rev-vdW-DF2 run on reaction Ir(CH2CHCH2)3(g) + 9 (CH3)2NNH2(g) → Ir(s) + 9 CH3NCH2(g) + 9 HCN(g) + 33/2 H2(g) (remark: this method missed its lab check, putting depositions too far uphill) finished: reaction energy (electronic) = 15.57 eV, ΔG_rxn (200 °C, each gas at 1 bar) = -5.88 eV, ΔG_rxn (300 °C, each gas at 1 bar) = -9.39 eV, ΔG_rxn (400 °C, each gas at 1 bar) = -12.95 eV
rev-vdW-DF2 run on reaction Co(iPr-dad)2(g) + 3/2 Si2Cl6(g) → CoSi(s) + 2 SiCl2(g) + 2 CH3CN(g) + 3/2 C2H4(g) + 9/2 C2H2(g) + 5 HCl(g) + 2 NH3(g), iPr-dad: 1,4-diisopropyl-1,4-diazabutadiene (remark: this method missed its lab check, putting depositions too far uphill) finished: reaction energy (electronic) = 19.91 eV, ΔG_rxn (200 °C, each gas at 1 bar) = 7.42 eV, ΔG_rxn (300 °C, each gas at 1 bar) = 5.13 eV, ΔG_rxn (400 °C, each gas at 1 bar) = 2.84 eV
rev-vdW-DF2 run on the reaction Mo((CH3)3CN)2(N(CH3)2)2(g) + 8 SiHCl3(g) → MoSi2(s) + 6 SiCl4(g) + 2 CH3C(CH2)CH3(g) + 2 CH3NCH2(g) + 6 H2(g) + N2(g) (remark: this method missed its lab check, putting depositions too far uphill) finished: reaction energy (electronic) = 2.57 eV, ΔG_rxn (200 °C, each gas at 1 bar) = -2.95 eV, ΔG_rxn (300 °C, each gas at 1 bar) = -3.91 eV, ΔG_rxn (400 °C, each gas at 1 bar) = -4.88 eV
RPBE//rev-vdW-DF2 run on reaction Rh(hfac)(CO)2(g) → RhF3(s) + 4 C(s) + CHF3(g) + 2 CO2(g), hfac: hexafluoroacetylacetonate (remark: this method missed its lab check, putting depositions too far uphill) finished: reaction energy (electronic) = -1.55 eV, ΔG_rxn (200 °C, each gas at 1 bar) = -2.60 eV, ΔG_rxn (300 °C, each gas at 1 bar) = -2.80 eV, ΔG_rxn (400 °C, each gas at 1 bar) = -3.00 eV
rev-vdW-DF2 run on net ALD reaction TaF5(g) + 13/2 Si2H6(g) → TaSi2(s) + 39/4 SiH4(g) + 5/4 SiF4(g) (remark: this method missed its lab check, putting depositions too far uphill) finished: reaction energy (electronic) = -3.63 eV, ΔG_rxn (200 °C, each gas at 1 bar) = -5.01 eV, ΔG_rxn (300 °C, each gas at 1 bar) = -5.27 eV, ΔG_rxn (400 °C, each gas at 1 bar) = -5.50 eV
RPBE//rev-vdW-DF2 run on reaction Ti(CH3)Cl3(g) + 4 Al(CH3)3(g) + 7/2 H2(g) → TiAl(s) + 3 Al(CH3)2Cl(g) + 7 CH4(g) (remark: this method missed its lab check, putting depositions too far uphill) finished: reaction energy (electronic) = -5.65 eV, ΔG_rxn (200 °C, each gas at 1 bar) = -5.37 eV, ΔG_rxn (300 °C, each gas at 1 bar) = -5.44 eV, ΔG_rxn (400 °C, each gas at 1 bar) = -5.49 eV
RPBE//rev-vdW-DF2 run on reaction Ru(chd)(CO)3(g) + 6 AlH3(N(CH3)3)(g) → RuAl6(s) + C6H6(g) + 6 N(CH3)3(g) + 3 CO(g) + 10 H2(g), chd: 1,3-cyclohexadiene (remark: this method missed its lab check, putting depositions too far uphill) finished: reaction energy (electronic) = -1.29 eV, ΔG_rxn (200 °C, each gas at 1 bar) = -9.73 eV, ΔG_rxn (300 °C, each gas at 1 bar) = -11.33 eV, ΔG_rxn (400 °C, each gas at 1 bar) = -12.94 eV
RPBE//rev-vdW-DF2 run on the reaction Ru(CH2CHCH2)2(cod)(g) + 14 HCOOH(g) → Ru(s) + 28 CO(g) + 25 H2(g), cod: 1,5-cyclooctadiene (remark: this method missed its lab check, putting depositions too far uphill) finished: reaction energy (electronic) = 29.09 eV, ΔG_rxn (200 °C, each gas at 1 bar) = -2.75 eV, ΔG_rxn (300 °C, each gas at 1 bar) = -8.05 eV, ΔG_rxn (400 °C, each gas at 1 bar) = -13.38 eV